Calculated properties

formula  space group  theory  compression modulus [GPa]
Hf4SnBN4  I4/m  MACE-MPA-0 (machine-learned potential)  164
ordered MgSn0.5Si0.5As2  I-42m, no. 121  PET-MAD-S 1.6 (machine-learned potential)  56
ordered Ta3W0.5Mo0.5  I4/mmm, no. 139  GGA-PBEsol  228
Fe4CoNi3  P4mm, no. 99  MACE-MPA-0 (machine-learned potential)  175